Q: What does HISS give for a Si dangling bond (backed by three N) with added O near the interface of SiO2 on Si3N4 (2.0 Å into the amorphous Si3N4 from interface 1) (remark: one site in one model; shallow levels aren't counted; a lower structure may be missing; the defect moves or rebonds away from this site)?
A: The equilibrium charge state for EF = E_VBM of a-Si3N4 is 0.00 e and the q(EF = E_CBM), a-Si3N4 is -1 e.